Computed values

## orthorhombic MgTi₂O₅(001)/orthorhombic Gd₃GaO₆(110) interface
r²SCAN+rVV10 results
work of separation per unit area: 1.59 J m⁻²
minimum distance across the interface d_min: 1.79 Å
interfacial dipole energy: 1.39 eV

## HfSi₂/Ge(001) Schottky contact
r2SCAN results
interface energy: 0.776 J m⁻²

## zircon-type YVO₄(110)/hexagonal AlN(101̄0) interface
r²SCAN+rVV10 results
work of separation per unit area: 1.88 J m⁻²
minimum distance across the interface d_min: 1.80 Å
interfacial dipole energy: -0.414 eV

## Si₁₋ₓGeₓ (x = 0.5625)–Si₁₋ₓSnₓ (x = 0.125) heterointerface on Si(110)
HSE06 + spin-orbit coupling results
conduction band step from the first layer to the second layer: -0.345 eV
valence band step from the second layer to the first layer: 0.0750 eV
calculated band gap Eg of the first layer: 0.640 eV
calculated band gap Eg of the second layer: 0.370 eV

## P-3m1 SnS2(0001) on P41212 SiO2(101)
r²SCAN+rVV10 with HSE06 band edges results
valence band step from the substrate to the film: 2.15 eV
conduction band step from the substrate to the film: -3.13 eV

## Fm-3m Al(100) on I-42d ZnSnSb2(100)
r²SCAN+rVV10 results
remark: this method failed a lab check: work of separation
work of separation per unit area: 0.924 J m⁻²

## monolayer ZrSe2 on VSe2
r²SCAN+rVV10 results
unrelaxed work of separation W_sep: 0.269 J m⁻²
out-of-plane spacing between the 2D layer and the electrode: 3.38 Å
WF of the contact: 5.24 eV
vacuum-level shift ΔE_vac upon sheet adsorption: 0.0809 eV

## film of rock-salt MgO(100) on cubic Ge(110), fit 4
r²SCAN+rVV10 with HSE06 band edges results
valence band step from the substrate to the film: -1.83 eV
conduction band step from the substrate to the film: 4.19 eV
experimental value: the interface of Ge with MgO: valence band offset = 3.68 eV (Ge's edge is the higher, MgO film on n-type Ge(001), XPS core-level), conduction band offset = 3.48 eV (MgO's edge is the higher, from measured valence offset and band gaps 7.83 and 0.67 eV, XPS core-level)

## body-centered tetragonal In(001) contact to trigonal PtS₂(0001)
r²SCAN+rVV10 with HSE06 band edges results
remark: this method failed a lab check: a barrier's change between two metals on one substrate
Schottky barrier Φn: 0.441 eV
Schottky barrier Φp: 0.759 eV

## P-3m1 SrZn2As2(10-11) on Pmn21 Cu2HgSiSe4(010)
r²SCAN+rVV10 with HSE06 band edges results
valence band step from the substrate to the film: 1.33 eV
conduction band step from the substrate to the film: 1.38 eV

## monoclinic ZrTe₃(001)/hexagonal TiB₂(101̄1) interface
r²SCAN+rVV10 results
work of separation per unit area: 1.08 J m⁻²
minimum distance across the interface d_min: 2.52 Å
ΔΦ (film relative to the substrate): 0.322 eV

## film of orthorhombic Sb₂S₃(101) on trigonal BaMg₂As₂(0001), fit 2
r²SCAN+rVV10 with HSE06 band edges results
valence band step from the substrate to the film: -1.40 eV
conduction band step from the substrate to the film: -1.18 eV